DFT results

| formula | symmetry | system | theory | remark | result |
|---|---|---|---|---|---|
| α-quartz O₂Si | #154 | As_Si–Hᵢ pair, μ_tot(q = 0) = 0 μB, μ_tot(q = -1) = 1 μB | HSE06 | it has rearranged away from the named sites; one charge is never the lowest (negative U); one vibration describes it poorly; from an extrapolated curve; such values missed their lab check | HR factor, q = -1, starting at the q = 0 geometry 110 |
| indium gallium zinc oxide InGaZnO₄ | #10 | P_O, cation-ordered structure, O site coordinated by 3 In + 1 Zn, average distance 2.12 Å, total magnetic moment 0 μB for q = +7 and 1 μB for q = +6, metastable configuration for q = +7 | r²SCAN | it has rearranged away from the named sites; one charge is never the lowest (negative U); an unsure charge correction; one vibration describes it poorly; one charge would lose its carrier to a band; such values missed their lab check | HR factor, q = +7, starting at the q = +6 geometry 87; effective vibrational energy ħΩ of the charge +7 state along the +7/+6 configuration coordinate 10 meV; effective vibrational energy ħΩ of the charge +6 state along the +7/+6 configuration coordinate 14 meV |
| monoclinic HfO₂ | - | P_O, at the O site with 3 Hf neighbors (average distance 2.08 Å), spin moment 0 μB in the +3 charge state and 1 μB in the +2 charge state, with the +3 charge state in a metastable structure | r²SCAN | it has rearranged away from the named sites; one charge is never the lowest (negative U); one vibration describes it poorly; such values missed their lab check | HR factor, q = +3, starting at the q = +2 geometry 32; effective vibrational energy ħΩ of the charge +3 state along the +3/+2 configuration coordinate 54 meV; HR factor, q = +2, starting at the q = +3 geometry 50; effective vibrational energy ħΩ of the charge +2 state along the +3/+2 configuration coordinate 26 meV; 0 K emission peak width (FWHM) for capture of a CBM electron by the +3 charge state 0.41 eV |
| β-N₄Si₃ | - | Se_N, at the N site with 3 Si neighbors (average distance 1.73 Å), spin moment 0 μB in the +1 charge state and 1 μB in the 0 charge state, with the +1 charge state in a metastable structure | HSE06 | one charge is never the lowest (negative U); one vibration describes it poorly; from an extrapolated curve; such values missed their lab check | HR factor, q = 0, starting at the q = +1 geometry 63 |
| wurtzite AlN | P63mc | Si on N's site, net spin 0 μB at charge +5 and 1 μB at charge +4, in a metastable form at charge +4 | DD-r2SCAN | the same atoms are lower as another defect; it has rearranged away from the named sites; one charge is never the lowest (negative U); an unsure charge correction; one vibration describes it poorly; such values missed their lab check | HR factor, q = +5, starting at the q = +4 geometry 47; effective vibrational energy ħΩ of the charge +5 state along the +5/+4 configuration coordinate 45 meV; HR factor, q = +4, starting at the q = +5 geometry 53; effective vibrational energy ħΩ of the charge +4 state along the +5/+4 configuration coordinate 26 meV |
| beta-Ga₂O₃ | #12 | V_Ga, Ga site, CN = 4 (O), d_avg = 1.84 Å, M = 3 μB (q = +2), 2 μB (q = +1) | r²SCAN | the same atoms are lower as another defect; the spin is unsure; one charge would lose its carrier to a band; one vibration describes it poorly; from an extrapolated curve; such values missed their lab check | HR factor, q = +2, starting at the q = +1 geometry 42 |
| ordered Hf₀.₅Zr₀.₅O₂ | #7 | V_Zr, net magnetization 0 μB (q = -2), 1 μB (q = -3), metastable geometry for q = -3 | DD-r2SCAN | a lower electronic state was found; one charge is never the lowest (negative U); one vibration describes it poorly; such values missed their lab check | HR factor, q = -2, starting at the q = -3 geometry 33; effective vibrational energy ħΩ of the charge -2 state along the -2/-3 configuration coordinate 88 meV; effective vibrational energy ħΩ of the charge -3 state along the -2/-3 configuration coordinate 47 meV |
| diamond cubic Si | #227 | Ga_Si–Cᵢ pair, net magnetization 0 μB (q = +1), 1 μB (q = 0), metastable geometry for q = 0 | r²SCAN | it has rearranged away from the named sites; one vibration describes it poorly; such values missed their lab check | HR factor, q = +1, starting at the q = 0 geometry 39; effective vibrational energy ħΩ of the charge +1 state along the +1/0 configuration coordinate 11 meV; effective vibrational energy ħΩ of the charge 0 state along the +1/0 configuration coordinate 11 meV; emission FWHM at 0 K for hole capture in charge state 0 0.06 eV |